Computed values

Compound, Space group, Case, Method, Result
Ge1 Si5 V1 W2, "I4mm, no. 107", -, PBEsol, N(E) within ~0.2 eV of E_F 0.274 states/eV per atom; shear modulus (VRH average) 174.1 GPa; Young's modulus E in the Hill approximation 408.3 GPa; elastic stiffness coefficient c11 363.0 GPa; elastic stiffness coefficient c12 146.8 GPa; elastic stiffness coefficient c13 94.48 GPa
Nb-Ru-Pd compound Nb₅Ru₆Pd, "Immm, no. 71", "(001) surface, 19.1 Å slab", vdW-DF2, workfunction 4.8 eV